Q: What does dielectric-dependent r2SCAN hybrid on r2SCAN geometries give for Si-site N impurity at the Lomer edge dislocation with C core in silicon carbide in F-43m (Burgers vector 1/2⟨110⟩, line along ⟨110⟩, glide plane (001), core structure: 5/7 ring, one defect per 12.3 Å of line) (remark: the same calculation in r2SCAN missed its lab check in Si; the crystal between the cell's cores is strongly sheared)?
A: The defect–dislocation interaction energy at defect charge q = +1, with attraction counted as positive is 2.62 eV.

Task: estimate the HSE06 on r2SCAN geometries result for O replacing Si at a full screw dislocation in silicon in Fd-3m (Burgers vector 1/2⟨110⟩, line along ⟨110⟩, core structure: glide set, reconstructed with a double period, one defect per 15.4 Å of line) (remark: the same calculation in r2SCAN missed its lab check).
Answer: defect–dislocation interaction energy at defect charge q = 0, with attraction counted as positive 2.52 eV

Task: estimate the HSE06 on r2SCAN geometries result for oxygen interstitial at the Ga-core 30-degree Shockley partial in gallium arsenide in F-43m (Burgers vector 1/6⟨112⟩, line along ⟨110⟩, glide plane (111), core structure: glide set, with its core atoms paired along the line, one defect per 16.0 Å of line) (remark: the same calculation in r2SCAN missed its lab check in Si).
Answer: defect–dislocation interaction energy at defect charge q = 0, with attraction counted as positive 1.40 eV

Q: What does dielectric-dependent r2SCAN hybrid on r2SCAN geometries give for Cu interstitial at the In-core Lomer dislocation in indium phosphide in F-43m (Burgers vector 1/2⟨110⟩, line along ⟨110⟩, glide plane (001), core structure: 5/7 ring, one defect per 16.7 Å of line) (remark: the same calculation in r2SCAN missed its lab check in Si; includes the potential of a charged line, which depends on the cell; the crystal between the cell's cores is strongly sheared)?
A: The defect–dislocation interaction energy at defect charge q = +1, with attraction counted as positive is 0.63 eV.